First-principles data

3C-silicon carbide (F-43m, #216), Ge_i center, in the lowest-energy configuration along its migration path
functional: DD-r2SCAN
remark: a rival form or path lies close; not checked against measurements
relaxation volume (charge 0): 24.0 Å³